Calculated properties

## w-AlN, N–Si complex (N_{i}–Si_{Al}), charge -1, spin 1/2, about C1 symmetry, nucleus: Al with 4 N at 1.89 to 1.91 Å, 2.69 Å from the atom with the most spin
r2SCAN on HSE06 geometries results
remark: this charge is never the stable one
e²qQ/h of ²⁷Al: -1.42 MHz
Voronoi spin population of the atom: 0.090 electrons

## α-Al2O3 (R-3c), Hf on Al's site next to Hf on Al's site, charge -1, spin 1/2, about Ci symmetry, nucleus: Al with 6 O at 1.74 to 2.05 Å, 3.34 Å from the atom with the most spin, mean of 2 alike
r2SCAN on HSE06 geometries results
e²qQ/h of ²⁷Al: -9.78 MHz
Voronoi spin population of the atom: 0.004 electrons